{"formula": "MnZn", "sg": "Pm-3m", "case": "(110) slab, 8.3 Å thick", "xc": "DFT (PBEsol)", "magnetization M [μB per atom]": 1.59}
{"formula": "In2NP", "sg": "P3m1", "case": "(11-20) slab, 3.8 Å thick", "xc": "DFT (PBEsol)", "computed min. direct gap [eV]": 1.712}